Calculated properties

IGZO [P2/m, no. 10], Mg–vacancy complex (MgZn–VGa), Ga and Zn ordered in rows, charge -3 by r²SCAN => Bader charge of Zn (one atom 2.8 Å from the defect's centre) 1.32 e, Bader charge of O (one atom 2.9 Å from the defect's centre, the lower in value of 2 sorts there) -1.37 e, Bader charge of O (one atom 2.9 Å from the defect's centre, the higher in value of 2 sorts there) -1.27 e, Bader charge of O (one atom 3.4 Å from the defect's centre, the lower in value of 2 sorts there) -1.32 e, Bader charge of O (one atom 3.4 Å from the defect's centre, the higher in value of 2 sorts there) -1.23 e, Bader charge of Zn (mean over 2 atoms 3.6 Å from the defect's centre) 1.31 e
wurtzite zinc oxide, Ga–vacancy complex (GaZn–VZn), charge -1 by r²SCAN => Bader charge of Zn (one atom 4.0 Å from the defect's centre) 1.27 e, Bader charge of Zn (mean over 2 atoms 4.2 Å from the defect's centre) 1.27 e, Bader charge of Zn (mean over 2 atoms 4.6 Å from the defect's centre) 1.28 e